Computed values

H4MnBi3NS6 (R3); DFT (PBEsol) (remark: doubtful); directionally averaged hole effective mass (harmonic mean) 1.399 mₑ
CuCoBa2N2 (Pmmm, No. 47); DFT (LDA); density of electronic states g(E) within roughly 0.4 eV on either side of the Fermi level 0.593 states/eV per atom; maximum spin magnetic moment on a single atom 0.000 μ_B
NiCo2RuSi2 (P3m1, No. 156); PET-OMat-S (machine-learned potential); E_form -0.38 eV atom⁻¹
wolframite WNiO4, at 8 GPa; hybrid DFT (HSE06); magnetization M 0.33 μ_B/atom
Y2O2Te (I4/mmm); DFT (PBEsol) (remark: doubtful: two programs disagree under PBEsol); birefringence Δn (n_e − n_o) -0.372
CV2 (P-3m1), +2% biaxial strain in the (11-20) plane; PET-OMAD-S (machine-learned potential); strain energy 12.13 meV per atom; direction-averaged in-plane stress σ_ip (positive for tension) 8.929 GPa
C4H9NO2Se (P-1), +1% uniaxial strain along [010]; rVV10; strain energy 0.062 meV per atom; uniaxial stress (tension positive) 0.452 GPa
ordered In0.5Ga0.5N (P-3m1, No. 164); MACE-MPA-0 (machine-learned potential); average volume per atom 11.4 Å³ per atom
C6H6N2O2Te (P-1, No. 2), +2% biaxial strain in the (001) plane; AK13; m_e* 2.82 mₑ
MoW2S4Te2 (Cm, No. 8); r2SCAN+rVV10 (remark: doubtful: it includes the strain energy of another functional's geometry); E_form -0.68 eV atom⁻¹
ordered In0.5Al0.5Te (Pnma, No. 62); HSEsol; computed E_gap 0.16 eV
Li4OBr2 (I4/mmm, No. 139), +2% biaxial strain in the (110) plane; DFT (PBEsol); computed minimum direct energy gap 4.606 eV
WSSe (P-6m2, No. 187), P-6m2 order with 0% unlike pairs; r2SCAN+D3(BJ); average volume per atom 19.2 Å³ per atom
VZr3O (Cmcm, No. 63), no spin; N12 (remark: doubtful: it includes the strain energy of another functional's geometry); ΔE with respect to the FM-initialized state 8.65 meV per V atom
cubic MnKCl3; SCAN; directionally averaged hole effective mass (harmonic mean) 1.307 mₑ; maximum spin magnetic moment on a single atom 4.372 μ_B [lab value: MnKCl3 (α, Pnma): ordered moment 4.6 μB (for Mn)]
ZnPb2S2Se (Cmc21, No. 36), -1.5% biaxial strain in the (001) plane; WC; m_e* 0.37 mₑ
InGaSb2 (P4/mmm); DFT (LDA); average volume per atom 25.3 Å³ per atom
CdLi2GeSe2Te2 (Aem2, No. 39); DFT (r2SCAN); energy relative to the ordered Fmm2 structure 99.88 meV per atom
Zr2Nb3Te4 (Cm); DFT (PBEsol); theoretical density 7.984 g/cm^3; average nearest-neighbor distance 2.830 angstrom; lattice parameter along the a axis 14.70 angstrom; unit cell dimension b 3.730 angstrom; c-axis length 10.41 angstrom; ∠(a, c) of the conventional cell 134.9 deg
RhW2Ti3 (P4/mmm, No. 123); DFT (PBEsol); average volume per atom 15.1 Å³ per atom
IrMnHfGe (F-43m, No. 216); DFT (PBEsol); E_form -0.45 eV atom⁻¹
AgCu2 (P63/mmc, No. 194); vdW-DF-C09 (remark: doubtful: it includes the strain energy of another functional's geometry); E_form 0.19 eV atom⁻¹
Sr2TeSeV4O16 (C2/m), +1.5% uniaxial strain along [100]; MACE-MPA-0+D3(BJ) (machine-learned potential); average volume per atom 15.5 Å³ per atom
Sn2CoZr4Hf2 (Amm2, No. 38); WC (remark: doubtful: it includes the strain energy of another functional's geometry); E_form -0.43 eV atom⁻¹